Computed values

r2SCAN+rVV10 run on 3R-MoS2, Ag replacing Mo (Ag_Mo) finished: Ag–S nearest-neighbour bond length for charge +1 = 2.43 Å, off-center displacement of Ag (charge state +1) = 0.37 Å